DFT results

Calculations on trigonal Hf2ZrSnSe8 [P3m1, #156] with r²SCAN+D3(BJ) yield an enthalpy of formation of -1.3 eV atom⁻¹.
With PET-OMat-S (machine-learned potential), we obtain for monoclinic ordered Pb2SnSe0.5S0.5Te2 [Cm, #8] (remark: doubtful: this method may have relaxed the cell to another structure than the given one) an alloy formation enthalpy from the P3m1 parent compounds Pb2SnSeTe2 and Pb2SnSTe2 of 0.582 meV/atom.